Simulation summary

cubic titanium aluminum gallium carbide Ti6AlGaC [#216] / rev-vdW-DF2 (remark: doubtful: it includes the strain energy of another functional's geometry) / mixing energy relative to Ti6Ga2C and Ti6Al2C in the Fm-3m structure: 1.183 meV/atom